DFT results

## amorphous phase of InGaZnO₄ (270 K/ps quench), In atom (bonded to 5 O; 3.25 Å from the defect) at interstitial H (charge +1; as a hydroxyl; nearest metals Ga at 2.3 Å, Ga at 2.7 Å, Zn at 2.7 Å, In at 2.8 Å and Zn at 3.0 Å)
LAK on r2SCAN geometries results
remark: such values missed their lab check, which had only other elements; a learned potential made the glass
¹¹⁵In NQCC (C_Q): 184 MHz

## β-Si₃N₄(0001) (6.0 NH₂/nm², 6.0 NH/nm²), F atom (bonded to Si; F-Si 1.65 Å; one of 2 alike) of intact adsorbed SiF4, adsorbate coverage of 0.67 per nm²
r2SCAN on r2SCAN+rVV10 geometries results
Bader effective charge of fluorine in the ground state: -0.85 e
Bader charge on F in the core-hole state, including the charge of the hole: -0.02 e
adsorbate Bader electron gain in the core-hole state (overstates charge transfer): 0.11

## rutile titanium dioxide, substitutional Cu impurity at the Ti site, charge -1, spin 1, about D2h symmetry, nucleus: O with 3 Ti at 1.95 to 1.99 Å, 4.51 Å from the atom with the most spin, mean of 2 alike
HSE06 hybrid DFT results
smallest-magnitude principal value of the ¹⁷O hyperfine tensor: -0.58 MHz
oxygen-17 hyperfine interaction tensor eigenvalue with the middle absolute value: -0.64 MHz
¹⁷O principal hyperfine coupling constant (largest in magnitude): -2.13 MHz
core-polarization contribution to the ¹⁷O isotropic hyperfine coupling constant: 0.23 MHz

## hexagonal SiC (4H, P6₃mc) with 1.3×10²¹ Al atoms/cm³ occupying 2.78% of the Si positions, periodic array of neutral dopants, site beside 4 C (hexagonal), at the undoped r2SCAN lattice, site symmetry 3m
r2SCAN meta-GGA results
remark: not checked against measurements; another form is close in energy, and other methods may prefer it
change in the Fermi level's distance below the VBM on including SOC (rigid bands of the undoped host holding as many holes): 0.004 eV

## C–Pd pair (neutral atoms, isolated), lowest-energy electronic solution found, head-on encounter, energy as ECM
scalar-relativistic ωB97M-V results
remark: not checked against measurements
distance of closest approach r0 at E = 1000 eV: 0.4087 Å
distance of closest approach r0 at E = 3000 eV: 0.2636 Å

## amorphous In-Ga-Zn oxide (In:Ga:Zn = 2:1:1), O atom (bonded to 2 In, 1 Ga and 1 Zn; 3.66 Å from the defect) at an O vacancy holding two H (charge +2; as one H on metal and a hydroxyl; the missing O was bonded to 3 In and 1 Zn; nearest metals Zn at 1.8 Å, In at 2.1 Å, In at 2.4 Å, In at 2.4 Å and Ga at 3.8 Å)
LAK on r2SCAN geometries results
remark: such values missed their lab check; a learned potential made the glass
C_Q(¹⁷O): 1.07 MHz

## dissociative ionization of gas-phase SF₆ by electron impact to give SF₅⁺ + F + 2e⁻
CCSD(T)//ωB97X-D3(BJ) results
remark: not checked against measurements
thermochemical reaction threshold ΔE(0 K): 14.03 eV

## O(ads) on bare Cu(111), atomic adsorption, 1.14 adsorbates per nm²
vdW-DF2 results
remark: the same calculation in r2SCAN+rVV10 missed its lab check
E_slab+ads − E_slab − E_ads,free: -4.49 eV
adsorption energy with respect to 1/2 O₂(g): -1.80 eV

## a-HfO₂ with a surface OH coverage of 6.7 per nm², reaction [C5H9O2]* + Hf(NMe2)4 → NMe2* + [C5H9O2]Hf(NMe2)3* (Hf(NMe2)4 = tetrakis(dimethylamido)hafnium) at a full inhibitor layer of pivalic acid (bound by tBuCOOH + OH* → C5H9O2* + H2O; 3.3 per nm²), simulation cell cross-section 1.19 nm²
r2SCAN+rVV10 results
remark: not checked against measurements; a chelated product may be lower; a product has no bond to the surface, and might desorb; one patch of a glass that a learned potential made
E(adsorbed products) − E(separated reactants): 0.29 eV

## IrAl (Pm-3m), Pt on Ir's site at the antiphase boundary on (110), with a shift of 1/2[1-11], after sliding sideways from the ideal structure
PBEsol on r2SCAN geometries results
remark: not checked against measurements
segregation energy at the site closest to the fault plane (negative = bound): -0.811 eV

## Sr–Ta pair (neutral atoms, isolated), lowest-energy electronic solution found, head-on encounter, energy as ECM
scalar-relativistic PBE0 results
remark: not checked against measurements; lacks spin-orbit coupling, which matters here
distance of closest approach r0 at E = 1 eV: 2.207 Å
distance of closest approach r0 at E = 3 eV: 2.004 Å
distance of closest approach r0 at E = 10 eV: 1.734 Å
distance of closest approach r0 at E = 30 eV: 1.476 Å
distance of closest approach r0 at E = 100 eV: 1.187 Å

## diamond cubic Si (Fd-3m), B on Si's site next to In on Si's site, charge 0, C3v symmetry, local vibrational mode: the only one, 2-fold degenerate
r2SCAN meta-GGA results
remark: the structure may be metastable in r2SCAN; the ground state's spin is unsure
fractional contribution of the defect's boron atom to the kinetic energy of the mode: 0.79
squared amplitude of the normalized mass-weighted eigenvector on a Si atom 2.03 Å from the defect B: 0.07
fraction of the mode's kinetic energy on a Si atom 2.04 Å from the defect's B atom (larger fraction of 2 such atoms): 0.07
squared amplitude of the normalised mass-weighted eigenvector on a Si atom 2.04 Å from the defect B, smaller of 2 such values: 0.06

## sinoite (disilicon dinitride oxide), substitutional Na impurity at the Si site
DD-RSH-CAM results
remark: this charge state isn't settled
shortest Na–O bond length, q = -1: 2.02 Å
Na off-site displacement, q = -1: 1.99 Å
shortest Na–O bond length, q = -2: 1.96 Å
Na off-site displacement, q = -2: 0.50 Å
shortest Na–O bond length, q = -3: 1.98 Å
Na off-site displacement, q = -3: 0.32 Å

## a parallel bilayer of MoSe2 in AbA BcB stacking, under a vertical pressure of 1 GPa, sites lettered from the bottom, anions in capitals
rev-vdW-DF2 results
remark: not checked against measurements; sensitive to the choice of valence shells
interlayer distance between facing atomic planes: 3.037 Å

## wurtzite gallium nitride (P6₃mc), defect pair of the H interstitial and a substitutional P impurity at the N site, charge 0, spin 1/2, about Cs symmetry, nucleus: Ga with 3 N at 1.92 to 1.94 Å, 1 H at 2.09 Å and 1 P at 2.24 Å, 2.09 Å from the atom with the most spin
DD-PBE0 on HSE06 geometries results
remark: this charge is never the stable one
e²qQ/h for ⁶⁹Ga: 17.8 MHz
N↑ − N↓ in the atom's Voronoi cell: 0.038 electrons

## gas-phase dissociative electron attachment e⁻ + Se(vinyl)Cl → SeCl⁻ + C2H3
ωB97M-V//ωB97X-D3(BJ) results
remark: not checked against measurements
thermochemical reaction threshold ΔE(0 K): 0.61 eV